Computed values

## Bi3SbIn4O12 (No. 6)
r2SCAN+D4 results
remark: doubtful: it includes the strain energy of another functional's geometry
energy of mixing ΔE_mix (reference states: BiInO3 and SbInO3, both in space group Pnma): 3.168 meV atom⁻¹